Compound, Space group, System, Theory, Result
KBiO2, R-3m, -, r²SCAN, lowest zone-center optical phonon frequency (negative if imaginary) -91.62 cm^-1
Sn2Zn3As2O2, I4/mmm, -, SevenNet-0 (machine-learned potential), lowest zone-center optical phonon frequency (negative if imaginary) -194.4 cm^-1
CoCl2, -, 2D sheet, GGA-PBE, lowest zone-center optical phonon frequency (negative if imaginary) 149.4 cm^-1
Sc2YGaN4, Pmmm, -, PET-OMat-S (machine-learned potential), lowest zone-center optical phonon frequency (negative if imaginary) -136.4 cm^-1
MgCuAl4O8, F-43m, -, SevenNet-0 (machine-learned potential), lowest zone-center optical phonon frequency (negative if imaginary) 145.3 cm^-1
AgScO2, I4_1/amd, -, vdW-DF, lowest zone-center optical phonon frequency (negative if imaginary) -159.9 cm^-1
IrSbSe, Pca2_1, same cell size and shape as IrSbS, GGA-PBEsol, lowest zone-center optical phonon frequency (negative if imaginary) 102.8 cm^-1
LaIrP, I4_1md, -1.5% equibiaxial strain in (110), r²SCAN, lowest zone-center optical phonon frequency (negative if imaginary) 78.93 cm^-1
Sn3N4, P31c, -, GGA-PBEsol, lowest zone-center optical phonon frequency (negative if imaginary) 57.05 cm^-1
P2TaNbO8, I-4m2, -, MACE-MPA-0 (machine-learned potential), lowest zone-center optical phonon frequency (negative if imaginary) -32.13 cm^-1
Ca2GaTaO6, I4/m, -, GGA-PBEsol, "lowest zone-center optical phonon frequency (negative if imaginary) -129.0 cm^-1; orientationally averaged electronic relative permittivity ε_r,∞ 4.566; orientationally averaged refractive index in the long-wavelength limit 2.137; refractive index difference n_e − n_o 0.033"
CdHgZnS3, P3m1, "(0001)-plane biaxial strain: +2%, cell clamped out of plane", Stillinger-Weber (force field), lowest zone-center optical phonon frequency (negative if imaginary) 50.35 cm^-1